First-principles data

orthorhombic perovskite ScAlO3; PBEsol; d_max from Al to its first coordination shell: 1.915 Å
κ-Al2O3, +2.4% biaxial strain in the (010) plane; r2SCAN; d_max from Al to its first coordination shell: 2.276 Å; ε_zz (z normal to the (010) plane): -1.759 %
ordered Ga1.5Al0.5O3 in #8, -1.5% biaxial strain in the (010) plane; PBEsol; d_max from Al to its first coordination shell: 1.792 Å; ε_zz (z normal to the (010) plane): 0.924 %
InGa2AlO6 in Cm, +0.8% biaxial strain in the (001) plane; PBE; d_max from Al to its first coordination shell: 1.851 Å; ε_zz (z normal to the (001) plane): -0.574 %
LaCoAl2 in Cmmm; PBE; d_max from Al to its first coordination shell: 2.660 Å
ordered In0.2Al0.8As0.8Sb0.2 in #44, -2.4% uniaxial strain along [100]; LDA; d_max from Al to its first coordination shell: 2.607 Å; mean strain normal to the load axis: 0.641 %
ordered Ga0.5Al0.5As in #8, -1.6% uniaxial strain along [100]; PBEsol; d_max from Al to its first coordination shell: 2.457 Å; mean strain normal to the load axis: 0.359 %
ordered Sc1.5Al0.5BN3 in #8, at 5 GPa; PBE; d_max from Al to its first coordination shell: 1.883 Å; volumetric change: -6.812 %
InAl3As4 in Amm2, -1.5% biaxial strain in the (010) plane; PBEsol; d_max from Al to its first coordination shell: 2.490 Å; ε_zz (z normal to the (010) plane): 1.064 %
Ag3Al5 in #38; PBEsol; d_max from Al to its first coordination shell: 2.899 Å
AgAl3 in C2/m, -0.8% biaxial strain in the (001) plane; PBEsol; d_max from Al to its first coordination shell: 2.898 Å; ε_zz (z normal to the (001) plane): 0.925 %
ordered In0.5Ga0.25Al0.25N in #8, +0.75% uniaxial strain along [100]; PBEsol; d_max from Al to its first coordination shell: 1.978 Å; mean strain normal to the load axis: -0.185 %